Task: estimate the HSE06 on r2SCAN+rVV10 geometries result for a bilayer of GaSe-type Ga2SeTe (Te-Ga-Ga-Se from the bottom) on SnSe2 in AbC AbbA stacking (stacking order: bottom → top, anions: uppercase, in-plane lattices: strained to match) (remark: not checked against measurements).
Answer: VB edge position at Γ relative to E_vac on the upper side -5.703 eV, wavefunction weight on layer 1 from the bottom at the valence band edge Ev 0.00 %, wavefunction weight on layer 2 from the bottom at the valence band edge Ev 100 %, CBM at M vs. vacuum (top surface) -5.331 eV, wavefunction weight on layer 1 from the bottom at the conduction band edge Ec 96 % and wavefunction weight on layer 2 from the bottom at the conduction band edge Ec 4 %

Q: What does HSE06 give for a defect pair of Hf substituting for Al and S substituting for N in AlN (charge +1, spin 1/2, about Cs symmetry, nucleus: Al with 4 N at 1.86 to 1.90 Å, 3.23 Å from the atom with the most spin, mean of 2 alike) (remark: the isotropic part lacks core polarization)?
A: The principal ²⁷Al hyperfine coupling of smallest magnitude is 3.52 MHz, the intermediate-magnitude principal value of the ²⁷Al hyperfine tensor is 4.12 MHz and the principal ²⁷Al hyperfine coupling of largest magnitude is 6.33 MHz.

Task: estimate the r2SCAN+rVV10 on rescaled rev-vdW-DF2 geometries result for one Sc atom in Rh(110) (substitutional site, top surface layer) (remark: the same calculation in rev-vdW-DF2 missed its lab check on pure metals; reference state: run without spin, though it may be magnetic).
Answer: segregation energy relative to the equivalent site 5.2 Å below the surface (negative if this site is favored) -0.95 eV

Q: What does r2SCAN+rVV10 on r2SCAN geometries give for cleavage along a (100) plane doped with C at N sites in TiN (Fm3̄m, #225) (C sheet, 2.79 per nm² or 1 per 4 primitive cells of the plane, charge-balanced cell, separation between atomic planes 2.12 Å apart, outermost atoms Ti and N on either side) (remark: not checked against measurements)?
A: The change in relaxed work of separation per C atom (bulk-to-surface segregation energy, negative if embrittling) is 0.15 eV, the relaxed (W_sep − W_sep,pure)/W_sep,pure is 1.9 % and the Griffith work of fracture after relaxation (both fracture surfaces together) is 3.65 J/m^2.

Q: What does RPBE//r2SCAN+rVV10 give for the reaction N-H* + Co(iPr-amd)2 → N-Co(iPr-amd)* + HiPr-amd (first ligand exchange; iPr-amd = N,N'-diisopropylacetamidinato) on β-Si3N4(0001) with 6.0 NH2 and 6.0 NH per nm² (1.50 nm² cell) (remark: not checked against measurements)?
A: The desorption energy of the gas-phase product is -1.22 eV.

Q: What does r2SCAN on HSE06 geometries give for a defect pair of C substituting for O and F substituting for O in ferroelectric orthorhombic HfO₂ (charge 0, spin 1/2, on the O site with 3 Hf at a mean 2.10 Å and the O site with 4 Hf at a mean 2.18 Å, about C1 symmetry, nucleus: F with 3 Hf at 2.19 to 2.29 Å and 1 O at 2.44 Å, part of the defect, 2.79 Å from the atom with the most spin) (remark: this charge is never the stable one; the electron may be partly the host's own)?
A: The N↑ − N↓ in the atom's Voronoi cell is 0.000 electrons.

Task: estimate the HSE06 result for a defect pair of Hf substituting for Al and Zn substituting for Al in corundum (Al₂O₃) (charge +1, spin 1/2, about C1 symmetry, nucleus: Hf with 6 O at 1.99 to 2.09 Å, part of the defect, 3.98 Å from the atom with the most spin) (remark: HSE06, which gave the structure, may spread the hole too far; the isotropic part lacks core polarization).
Answer: Hf-177 isotropic HFCC -3.66 MHz and dipolar ¹⁷⁷Hf hyperfine coupling constant T (A∥ = a_iso + 2T) 0.12 MHz

Q: What does r2SCAN with a full core hole give for an O atom (of a hydroxyl; neighbours Ga at 2.15 Å (which has 5 O), In at 2.16 Å (5 O), In at 2.35 Å (6 O); H at 0.979 Å; 0.98 Å from the defect) at interstitial H (charge +1; as a hydroxyl; nearest metals Ga at 2.5 Å, In at 2.6 Å, In at 2.9 Å, Ga at 3.1 Å and Ga at 3.2 Å) in amorphous In-Ga oxide (In:Ga = 1:1) (1 eV broadening, energy scale calibrated to ZnO's measured peak) (remark: not checked against measurements; a learned potential made the glass)?
A: The O K-edge XAS peak cross-section (1st of 2 peaks) is 1.33 Mb and the X-ray absorption cross-section σ at the 2nd of 2 O K-edge peaks is 1.03 Mb.

Q: What does ωB97M-V/SMD//B3LYP-D4 give for the aqueous cleavage of the Ta-O bond of TaO(OH)2-OTaO(OH)2 (a cluster model of Ta2O5) by HF (3 further explicit waters, etchant at 1 mol/L, a path on which the metal first binds the new group) (remark: this method missed its lab check; includes the metal's uptake of water; the metal may hold too few waters; forms with a further bridge, which can be much lower, were left out)?
A: The Gibbs free energy of the reactant complex relative to the separated reactants at 25 °C is -72.7 kJ mol⁻¹, the ΔG of TS1 for Ta-F bond formation at 25 °C with respect to the separate reactants is -52.8 kJ mol⁻¹, the relative free energy of the second transition structure (H transfer) at 25 °C, with the sum of the isolated reactants set to zero is -58.0 kJ mol⁻¹ and the ΔG(isolated reactants → TS3) at 25 °C with Ta-O bond breaking and H transfer in TS3 is -69.5 kJ mol⁻¹.

Q: What does r2SCAN+rVV10 give for the reaction Mg-O-H* + SiMe3(NMe2) → Mg-O-SiMe3* + HNMe2 (next cycle's ligand exchange; following O-H* + MgCp2 → O-Mg(C5H5)* + CpH and then O-Mg(C5H5)* + H2O → O-Mg(OH)* + CpH; the grafted Mg is bonded to two O and one OH of the surface) on (101) face of α-cristobalite (SiO₂) bearing 4.9 single silanols (≡Si–OH) per square nanometre (cell area 1.63 nm²) (remark: not checked against measurements; other bonds change too; the reference surface relaxed to a lower form; the starting fragment isn't quite the equation's)?
A: The overall reaction energy ΔE (isolated reactants → isolated products) is -0.71 eV, the energy of the adsorbed products relative to the separated reactants, prior to desorption is -1.69 eV and the E_des of the gas-phase product is 0.98 eV.

Task: estimate the RPBE result for W (Pm3̄n, #223) (A15 structure, (001)[010] shear, all other stress components relaxed) (remark: not checked against measurements).
Answer: engineering shear strain γ at the ideal shear strength 28 %

Q: What does HSE06 on r2SCAN+rVV10 geometries give for NaCl-type AlN with 4.17% Li and 4.17% P substitution on the cation sublattice (0 GPa, Al₄₄Li₂P₂N₄₈ quasirandom supercell, single configuration) (remark: this method missed its lab check)?
A: The calculated band gap Eg (counting any defect levels) is 3.88 eV.

Task: estimate the r2SCAN+rVV10 result for the Sb_n cluster (n = 2) adsorbed on a 1T-phase HfS₂ monolayer (lowest-energy structure found, unreacted with the surface) (remark: this method missed its lab check).
Answer: island binding energy per atom with respect to well-separated adatoms (> 0 if bound) 1.10 eV, binding energy of one atom to the rest of the adsorbed cluster, relative to an isolated adatom (positive if bound) 2.20 eV and per-atom atomisation energy of the adsorbed cluster into gas-phase atoms, leaving the clean slab 1.58 eV

Task: estimate the RPBE//rev-vdW-DF2 result for Ti(CH₃)Cl₃ on C₂H₅-covered, Al-terminated Al₃Ti(110) (C₂H₅ coverage 5.7 nm⁻²) (supercell area of 1.4 nm²) (remark: the same calculation in rev-vdW-DF2 missed its lab check on clean surfaces; an adsorbed state may be short-lived).
Answer: E_ads (negative if bound) 0.22 eV

Task: estimate the r2SCAN result for an O atom (bonded to 2 Ga and 1 Zn; 3.23 Å from the defect) at an O vacancy (charge 0; the missing O was bonded to 2 Ga and 1 Zn; nearest metals Zn at 1.5 Å, Ga at 1.6 Å, Ga at 1.8 Å, Ga at 3.1 Å and Ga at 3.3 Å) in amorphous Ga-Zn-O with Ga:Zn = 2:1 (remark: not checked against measurements; a learned potential made the glass; with the core hole its sign may differ).
Answer: initial-state O 1s core-level binding energy shift relative to the O average in the defect-free film -0.07 eV and O 1s BE shift (initial state only, same atom, defective minus pristine) 0.06 eV

Q: What does optB88-vdW//rev-vdW-DF2 give for RuH2(PF3)3 adsorbed on Al/Ru-terminated RuAl(110) (remark: the same calculation in rev-vdW-DF2 missed its lab check; some starts fell apart, so it may be short-lived)?
A: The E_f (vs. Ru(s), HF(g), PH₃(g), H₂(g)) is -8.65 eV.

Q: What does harmonic transition-state theory on r2SCAN+rVV10//rev-vdW-DF2 give for the reaction IrO(EtCp)* → IrO* + (EtCp)* on Ir(211) (remark: the same calculation in rev-vdW-DF2 missed its lab check on barriers; an adsorbate's ring lies on the surface, and has nearly left its metal; no saddle, as the path falls straight to the products)?
A: The log10 of the forward rate coefficient in s⁻¹ at 200 °C is 12.2, the log10 of the forward rate coefficient in s⁻¹ at 300 °C is 12.3 and the log10 of the forward rate coefficient in s⁻¹ at 400 °C is 12.3.

Q: What does optB86b-vdW on r2SCAN geometries give for Sb on Si's site in NbSi2 (P6222) (rich limits set by the pure elements or spontaneous vacancies, ignoring other compounds) (remark: not checked against measurements)?
A: The Sb impurity formation energy in the Nb-rich limit, referenced to bulk Sb is 0.65 eV and the Sb impurity formation energy in the Si-rich limit, referenced to bulk Sb is 1.45 eV.

Task: estimate the PBEsol result for the band of the Si-O stretch of OH bonded to Si (mixed with the motion of the slab's own bonds; bend of OH bonded to Si; one mode per cell) at the reacting site after the step H2O(g) → OH* + H* (at the two atoms of one dimer (bare Si and bare Ge)) on clean Si(001)-2×1 (2.4 nm² cell) (remark: the product may have lower forms).
Answer: harmonic normal-mode frequency 861 cm^-1

Q: What does r2SCAN give for Mn diffusion by exchange with a vacancy in RhAl (Pm3̄m, #221) (substituting for Al, as a complex with a vacant Al site)?
A: The manganese Bader net charge in the minimum-energy state is 0.85 e, the magnetic moment of Mn in the lowest-energy state is 3.91 μB, the ground-state relaxation volume is -4.6 Å³, the minimum Mn-Rh distance in the ground state is 2.60 Å and the minimum Mn-Al distance in the ground state is 2.94 Å.

Task: estimate the BEEF-vdW on rescaled rev-vdW-DF2 geometries result for atomic fluorine incorporated interstitially just below the Si-terminated (111) facet of NiSi₂ (F adlayer at 5.9 at./nm² (3 at./cell), most weakly held atom buried at its energetically preferred site 2.58–5.16 Å down, rest of the layer still on the surface) (remark: the same calculation in rev-vdW-DF2 missed its lab check on pure metals).
Answer: energy with respect to surface-adsorbed F 3.45 eV

Q: What does HSE06 on r2SCAN geometries give for an O atom (bonded to 1 In and 2 Ga; 3.97 Å from the defect) at an O vacancy holding one H (charge +1; as H on metal; the missing O was bonded to 1 In, 1 Ga and 2 Zn; nearest metals Zn at 1.9 Å, Zn at 2.0 Å, Ga at 2.1 Å, In at 2.4 Å and In at 3.3 Å) in amorphous oxide with a metal composition of In:Ga:Zn = 2:3:1 (remark: such values missed their lab check; a learned potential made the glass)?
A: The ¹⁷O C_Q is 4.90 MHz.

Q: What does a collision-limit estimate on r2SCAN-D4//PBE0-D3(BJ) give for the gas-phase reaction LaCp2Et → LaCp2 + Et (remark: not checked against measurements)?
A: The log10 k∞ (s⁻¹), upper bound, 200 °C is -6.3, the log10 k∞ (s⁻¹), upper bound, 300 °C is -1.9 and the log10 k∞ (s⁻¹), upper bound, 400 °C is 1.3.

Task: estimate the r2SCAN+rVV10 result for P substituting for Mo in free-standing monolayer 2H-MoS₂ (remark: not checked against measurements).
Answer: formation energy when neutral (from black P and bcc Mo) 5.34 eV